orthorhombic MgPb4Se5 (#71) by PBE0 => theoretical bandgap 1.41 eV
Ag3AuTeSe (R3), +0.8% biaxial strain in the (0001) plane by M08-HX => theoretical bandgap 3.69 eV
cubic CuPdZnGa (#216) by HSE06 => theoretical bandgap 0.00 eV
ZrSeTe (C2/m) by BEEF-vdW => theoretical bandgap 0.00 eV